Task: estimate the r²SCAN+rVV10 result for ordered Hf₀.₅Zr₁.₅Cu (P4mm, no. 99).
Answer: volume 18.9 Å³ per atom

Task: estimate the DFT-r2SCAN result for Ba4N2HBr (R-3m) (-0.75% biaxial strain in the (0001) plane).
Answer: strain normal to the (0001) plane 0.524 %

Task: estimate the MS1 result for GeSi₂ (P3m1, no. 156) (-1.2% uniaxial strain along [0001]).
Answer: volume 20.7 Å³ per atom

Q: What does DFT-HSE06 give for antiperovskite Gd₃AlC (-1.2% biaxial strain in the (001) plane)?
A: The net magnetic moment is 4.24 μB per atom.

Task: estimate the MACE-MPA-0 (machine-learned potential) result for FeCu2Ga4 (I4/mmm) (-3% biaxial strain in the (100) plane).
Answer: energy relative to the unstrained cell 18.24 meV/atom and mean in-plane stress, positive in tension -7.193 GPa

Q: What does PBEsol0 give for InBNP (P3m1, no. 156)?
A: The volume is 13.5 Å³ per atom.

Task: estimate the DFT-PBEsol result for Be₃ZnS₂Se₂ (R3m, no. 160) (-1.5% biaxial strain in the (0001) plane).
Answer: lowest optical phonon at the zone centre (negative if imaginary) 58.20 cm⁻¹, mean electronic relative permittivity 6.079, long-wavelength refractive index (mean over directions) 2.466 and birefringence (extraordinary less ordinary index) 0.038

Q: What does SevenNet-l3i5 (machine-learned potential) give for CaZnN (P4₂/mmc, no. 131)?
A: The shear modulus (Hill average) is 36.59 GPa, the Young's modulus (Hill average) is 94.75 GPa, the elastic constant C11 is 161.5 GPa, the elastic constant C12 is 59.90 GPa, the elastic constant C13 is 47.04 GPa and the elastic constant C33 is 92.21 GPa.